The initial uptake of tricarbonyl(2,3-dimethylbutadiene)ruthenium after the inhibitor ethanol (100 Pa; a layer with a one-molecule gap in each cell wherever it stays) on bare TiN(100) versus amorphous Si3N4 with 4.3 NH2 and 4.3 NH per nm² (precursor at 10 Pa) was studied in transition-state theory on r²SCAN+rVV10 (no better than guessing on published processes) (remark: this method missed its lab check on sticking probabilities; first steps on ideal surfaces, not a film's selectivity; one patch of a glass that a learned potential made; the limits are for a further step that takes 1 s or no time; the slab has a lower form; this approach missed its lab check on selectivity; uptake on Si3N4 is rough; uptake on TiN(100) may be too low), where its lower bound of log10 of the TiN(100)-to-Si3N4 uptake-rate ratio at 150 °C equals -7.1, its lower bound of log10 of the TiN(100)-to-Si3N4 uptake-rate ratio at 250 °C equals -8.8, its lower bound of log10 of the TiN(100)-to-Si3N4 uptake-rate ratio at 350 °C equals -10.0, its upper bound on log10(r_TiN(100)/r_Si3N4) at 150 °C equals -3.9, its upper bound on log10(r_TiN(100)/r_Si3N4) at 250 °C equals -3.6 and its upper bound on log10(r_TiN(100)/r_Si3N4) at 350 °C equals -3.4.